Q: What does r2SCAN give for Ga$_3$Ba$_3$N$_5$ (P$\bar{1}$)?
A: The N 2p electron count per atom (filled states) is 4.4 and the centroid of the occupied N 2p PDOS (E$_{VBM}$ = 0) is -1.84 eV.

Q: What does r2SCAN give for fcc Al?
A: The Al 3p electron count per atom (filled states) is 2.1 and the mean energy of the filled aluminum 3p states measured from the Fermi level is -4.54 eV.

Q: What does r2SCAN give for Mo$_2$InNaO$_8$ (P$\bar{1}$)?
A: The In 5s electron count per atom (filled states) is 0.5, the centroid of the occupied In 5s PDOS (E$_{VBM}$ = 0) is -5.15 eV, the In 5p electron count per atom (filled states) is 0.7, the centroid of the occupied In 5p PDOS (E$_{VBM}$ = 0) is -3.51 eV, the Mo 4d electron count per atom (filled states) is 3.4 and the centroid of the occupied Mo 4d PDOS (E$_{VBM}$ = 0) is -3.36 eV.

Task: estimate the r2SCAN result for AlIrNiHf (F$\bar{4}$3m).
Answer: Hf 5d electron count per atom (filled states) 3.1, mean energy of the filled hafnium 5d states measured from the Fermi level -3.50 eV, Ni 3d electron count per atom (filled states) 8.8, mean energy of the filled nickel 3d states measured from the Fermi level -2.57 eV, Ir 5d electron count per atom (filled states) 8.0 and mean energy of the filled iridium 5d states measured from the Fermi level -3.62 eV

Q: What does r2SCAN give for Ga$_4$EuNa (P$\bar{6}$m2)?
A: The Ga 4p electron count per atom (filled states) is 2.1 and the mean energy of the filled gallium 4p states measured from the Fermi level is -2.41 eV.

Task: estimate the r2SCAN result for Cs2NaAu3(CN)6 (P63/mmc).
Answer: Cs 5p electron count per atom (filled states) 6.0, centroid of the occupied Cs 5p PDOS (E$_{VBM}$ = 0) -6.92 eV, Au 5d electron count per atom (filled states) 9.5, centroid of the occupied Au 5d PDOS (E$_{VBM}$ = 0) -2.55 eV, C 2p electron count per atom (filled states) 2.6 and centroid of the occupied C 2p PDOS (E$_{VBM}$ = 0) -3.57 eV

Task: estimate the r2SCAN result for Ga$_2$Ni$_2$Y (P4/nmm).
Answer: Y 4d electron count per atom (filled states) 2.0, mean energy of the filled yttrium 4d states measured from the Fermi level -2.57 eV, Ni 3d electron count per atom (filled states) 8.9, mean energy of the filled nickel 3d states measured from the Fermi level -1.99 eV, Ga 4s electron count per atom (filled states) 1.2 and mean energy of the filled gallium 4s states measured from the Fermi level -6.85 eV

Q: What does r2SCAN give for SnAuPdLa (P$\bar{6}$m2)?
A: The Au 5d electron count per atom (filled states) is 9.6, the mean energy of the filled gold 5d states measured from the Fermi level is -4.86 eV, the Sn 5s electron count per atom (filled states) is 1.4, the mean energy of the filled tin 5s states measured from the Fermi level is -7.69 eV, the Sn 5p electron count per atom (filled states) is 2.8 and the mean energy of the filled tin 5p states measured from the Fermi level is -2.73 eV.

Q: What does r2SCAN give for SnIn$_2$Ag$_6$ (P$\bar{1}$)?
A: The Ag 4d electron count per atom (filled states) is 9.8, the mean energy of the filled silver 4d states measured from the Fermi level is -5.16 eV, the In 5s electron count per atom (filled states) is 1.3, the mean energy of the filled indium 5s states measured from the Fermi level is -5.90 eV, the In 5p electron count per atom (filled states) is 2.5 and the mean energy of the filled indium 5p states measured from the Fermi level is -3.49 eV.

Q: What does r2SCAN+U give for VNiCa$_2$O$_6$ (P2$_1$/m)?
A: The Ni 3d electron count per atom (filled states) is 8.0, the mean energy of the filled nickel 3d states measured from the Fermi level is -3.44 eV, the V 3d electron count per atom (filled states) is 2.9, the mean energy of the filled vanadium 3d states measured from the Fermi level is -4.21 eV, the O 2p electron count per atom (filled states) is 5.0 and the mean energy of the filled oxygen 2p states measured from the Fermi level is -2.74 eV.

Q: What does r2SCAN give for Sr2Cu2Ga3 (C2/m)?
A: The Cu 3d electron count per atom (filled states) is 9.7, the mean energy of the filled copper 3d states measured from the Fermi level is -3.47 eV, the Ga 4s electron count per atom (filled states) is 1.3, the mean energy of the filled gallium 4s states measured from the Fermi level is -6.39 eV, the Ga 4p electron count per atom (filled states) is 2.7 and the mean energy of the filled gallium 4p states measured from the Fermi level is -2.75 eV.

Q: What does r2SCAN+rVV10 give for LaPbTlBr$_6$ (P$\bar{3}$1c)?
A: The La 5d electron count per atom (filled states) is 1.6, the La 4f electron count per atom (filled states) is 0.2, the centroid of the occupied La 4f PDOS (E$_{VBM}$ = 0) is -1.32 eV, the Br 4p electron count per atom (filled states) is 5.4 and the centroid of the occupied Br 4p PDOS (E$_{VBM}$ = 0) is -1.77 eV.

Q: What does r2SCAN+rVV10 give for SnY$_3$Se$_2$ (Immm)?
A: The Y 4d electron count per atom (filled states) is 2.0, the Sn 5s electron count per atom (filled states) is 1.3, the mean energy of the filled tin 5s states measured from the Fermi level is -7.73 eV, the Sn 5p electron count per atom (filled states) is 3.2, the mean energy of the filled tin 5p states measured from the Fermi level is -2.01 eV and the Se 4p electron count per atom (filled states) is 4.6.

Task: estimate the r2SCAN result for BiPd$_4$Ca (F$\bar{4}$3m).
Answer: Pd 4d electron count per atom (filled states) 9.4, mean energy of the filled palladium 4d states measured from the Fermi level -2.81 eV, Bi 6s electron count per atom (filled states) 1.9, mean energy of the filled bismuth 6s states measured from the Fermi level -11.13 eV, Bi 6p electron count per atom (filled states) 3.3 and mean energy of the filled bismuth 6p states measured from the Fermi level -3.61 eV

Task: estimate the r2SCAN result for K$_2$CO$_3$ (P2$_1$/c).
Answer: K 3p electron count per atom (filled states) 6.0, centroid of the occupied K 3p PDOS (E$_{VBM}$ = 0) -12.27 eV, C 2p electron count per atom (filled states) 1.4, centroid of the occupied C 2p PDOS (E$_{VBM}$ = 0) -5.71 eV, O 2p electron count per atom (filled states) 4.8 and centroid of the occupied O 2p PDOS (E$_{VBM}$ = 0) -2.81 eV

Q: What does r2SCAN give for AlZn$_3$Pd$_2$ (C2/c)?
A: The Pd 4d electron count per atom (filled states) is 9.5, the mean energy of the filled palladium 4d states measured from the Fermi level is -3.56 eV, the Zn 3d electron count per atom (filled states) is 10, the mean energy of the filled zinc 3d states measured from the Fermi level is -7.75 eV, the Al 3p electron count per atom (filled states) is 2.8 and the mean energy of the filled aluminum 3p states measured from the Fermi level is -3.97 eV.

Q: What does r2SCAN give for Ru$_3$Sc$_3$Ge$_2$B (P$\bar{6}$2m)?
A: The Ge 4p electron count per atom (filled states) is 3.1, the mean energy of the filled germanium 4p states measured from the Fermi level is -2.82 eV, the B 2p electron count per atom (filled states) is 2.5 and the mean energy of the filled boron 2p states measured from the Fermi level is -3.47 eV.

Task: estimate the r2SCAN+rVV10 result for MgSrRbBr$_5$ (C2/c).
Answer: Rb 4p electron count per atom (filled states) 6.0, centroid of the occupied Rb 4p PDOS (E$_{VBM}$ = 0) -8.85 eV, Br 4p electron count per atom (filled states) 5.8 and centroid of the occupied Br 4p PDOS (E$_{VBM}$ = 0) -0.94 eV

Q: What does r2SCAN+U give for GaFeLiF$_6$ (P4$_2$nm)?
A: The Fe 3d electron count per atom (filled states) is 6.1, the centroid of the occupied Fe 3d PDOS (E$_{VBM}$ = 0) is -3.22 eV, the Ga 4s electron count per atom (filled states) is 0.4, the centroid of the occupied Ga 4s PDOS (E$_{VBM}$ = 0) is -8.61 eV, the Ga 4p electron count per atom (filled states) is 0.5 and the centroid of the occupied Ga 4p PDOS (E$_{VBM}$ = 0) is -6.65 eV.

Q: What does r2SCAN give for awaruite (Ni$_3$Fe)?
A: The Fe 3d electron count per atom (filled states) is 6.6, the mean energy of the filled iron 3d states measured from the Fermi level is -3.84 eV, the Ni 3d electron count per atom (filled states) is 8.8 and the mean energy of the filled nickel 3d states measured from the Fermi level is -2.52 eV.

Task: estimate the r2SCAN+rVV10 result for C6H6N4O (P21/c).
Answer: C 2p electron count per atom (filled states) 2.4, centroid of the occupied C 2p PDOS (E$_{VBM}$ = 0) -5.90 eV, H 1s electron count per atom (filled states) 0.5, centroid of the occupied H 1s PDOS (E$_{VBM}$ = 0) -6.79 eV, O 2p electron count per atom (filled states) 4.7 and centroid of the occupied O 2p PDOS (E$_{VBM}$ = 0) -3.92 eV

Task: estimate the r2SCAN+U result for MnCa$_2$SbO$_6$ (P$\bar{1}$).
Answer: O 2p electron count per atom (filled states) 5.2 and centroid of the occupied O 2p PDOS (E$_{VBM}$ = 0) -3.07 eV

Task: estimate the r2SCAN result for CsTl$_2$C$_2$O$_6$ (P$\bar{1}$).
Answer: C 2p electron count per atom (filled states) 1.4, mean energy of the filled carbon 2p states measured from the Fermi level -6.36 eV, O 2p electron count per atom (filled states) 4.7 and mean energy of the filled oxygen 2p states measured from the Fermi level -3.65 eV

Q: What does r2SCAN give for Y4RuCd (F-43m)?
A: The Y 4d electron count per atom (filled states) is 2.1, the mean energy of the filled yttrium 4d states measured from the Fermi level is -1.40 eV, the Ru 4d electron count per atom (filled states) is 7.6, the mean energy of the filled ruthenium 4d states measured from the Fermi level is -1.94 eV, the Cd 4d electron count per atom (filled states) is 9.9 and the mean energy of the filled cadmium 4d states measured from the Fermi level is -8.76 eV.

Q: What does r2SCAN give for Ca2Pt6AsP (Pmmn)?
A: The P 3p electron count per atom (filled states) is 3.6 and the mean energy of the filled phosphorus 3p states measured from the Fermi level is -5.44 eV.

Q: What does r2SCAN+U give for Ni$_3$VP$_4$O$_{16}$ (Pm)?
A: The Ni 3d electron count per atom (filled states) is 8.1, the mean energy of the filled nickel 3d states measured from the Fermi level is -3.00 eV, the V 3d electron count per atom (filled states) is 2.9, the mean energy of the filled vanadium 3d states measured from the Fermi level is -5.01 eV, the P 3p electron count per atom (filled states) is 1.0 and the mean energy of the filled phosphorus 3p states measured from the Fermi level is -5.83 eV.

Task: estimate the r2SCAN result for Be$_8$Os$_3$Ti (P3m1).
Answer: Ti 3d electron count per atom (filled states) 2.8, mean energy of the filled titanium 3d states measured from the Fermi level -2.45 eV, Os 5d electron count per atom (filled states) 6.8 and mean energy of the filled osmium 5d states measured from the Fermi level -3.48 eV

Task: estimate the r2SCAN+rVV10 result for SnBiCsS$_3$ (P2$_1$/m).
Answer: Cs 5p electron count per atom (filled states) 6.0, centroid of the occupied Cs 5p PDOS (E$_{VBM}$ = 0) -8.89 eV, Bi 6s electron count per atom (filled states) 2.0, centroid of the occupied Bi 6s PDOS (E$_{VBM}$ = 0) -10.26 eV, Bi 6p electron count per atom (filled states) 2.1 and Sn 5s electron count per atom (filled states) 1.6

Task: estimate the r2SCAN result for spinel Cr$_2$MgS$_4$.
Answer: Cr 3d electron count per atom (filled states) 4.6, centroid of the occupied Cr 3d PDOS (E$_{VBM}$ = 0) -1.86 eV, S 3p electron count per atom (filled states) 4.9 and centroid of the occupied S 3p PDOS (E$_{VBM}$ = 0) -2.63 eV

Q: What does r2SCAN give for Cu3Ag (C2/c)?
A: The Cu 3d electron count per atom (filled states) is 9.8, the mean energy of the filled copper 3d states measured from the Fermi level is -2.78 eV, the Ag 4d electron count per atom (filled states) is 9.8 and the mean energy of the filled silver 4d states measured from the Fermi level is -5.39 eV.

Task: estimate the r2SCAN+rVV10 result for ThBaTl$_2$Se$_4$ (P2/m).
Answer: Tl 6s electron count per atom (filled states) 1.9, centroid of the occupied Tl 6s PDOS (E$_{VBM}$ = 0) -4.75 eV, Tl 6p electron count per atom (filled states) 0.9, Ba 5p electron count per atom (filled states) 6.0, centroid of the occupied Ba 5p PDOS (E$_{VBM}$ = 0) -12.70 eV and Th 6d electron count per atom (filled states) 2.3

Q: What does r2SCAN+rVV10 give for NbCs$_2$AtBr$_5$ (Fmm2)?
A: The Cs 5p electron count per atom (filled states) is 6.0, the centroid of the occupied Cs 5p PDOS (E$_{VBM}$ = 0) is -8.20 eV, the Nb 4d electron count per atom (filled states) is 3.7, the At 6p electron count per atom (filled states) is 5.4, the centroid of the occupied At 6p PDOS (E$_{VBM}$ = 0) is -1.83 eV and the Br 4p electron count per atom (filled states) is 5.4.